compound	symmetry	case	theory	result
TiCo2Rh	P4/mmm, tetragonal	-	PBEsol+DMFT	largest local d moment surviving at long times in the paramagnet 0.370 μB; max. instantaneous d moment 1.595 μB; quasiparticle mass renormalization 1.554
Ti6SnPb	Pm-3, cubic	(1,1) superlattice	MACE-MPA-0 (machine-learned potential)	Θ_D (elastic) 300.5 K
YInCO	P63mc	-	MACE-MPA-0 (machine-learned potential)	volume 16.5 A^3/atom
Hf4ZrTiN2	Cmmm, orthorhombic	(1,1) superlattice	r²SCAN+SOC	D(E) averaged from about 0.4 eV below to about 0.4 eV above E_F 0.557 states/eV per atom